Task: estimate the r²SCAN+rVV10 result for Ca3PCl3 in Pm-3m.
Answer: density 2.37 g/cm³, energy above competing phases -29 meV/atom and cohesive energy 4.38 eV/atom

Task: estimate the r2SCAN result for Be2PN3 in Imm2, #44.
Answer: density 3.25 g/cm³, energy above competing phases 18 meV/atom and cohesive energy 5.38 eV/atom

Task: estimate the r2SCAN result for alpha-BaHf(PO4)2.
Answer: density 4.69 g/cm³, energy above competing phases -15 meV/atom and cohesive energy 6.26 eV/atom

Task: estimate the PBEsol result for Sc2AlSi3 in Amm2, #38.
Answer: density 3.40 g/cm³ and states at Fermi level 0.37 per eV per atom